First-principles data

When a C atom (bonded to 2 H, C and Si) of intact adsorbed Si(nPr)(OMe)3 on dehydrated amorphous SiO2 with strained, exposed Si sites and 1.4 free OH/nm² (coverage 0.69 × 10¹⁴ cm⁻²) is calculated with r²SCAN ΔSCF on r²SCAN+rVV10 geometries (remark: its lab check passed, but had no case like this; one small patch, and a learned potential made the glass; the surface is metastable, as it has a lower form), the C 1s core-electron binding energy (CEBE) from the adsorbate-free substrate's vacuum level on a scale anchored to one measured line is 290.70 eV.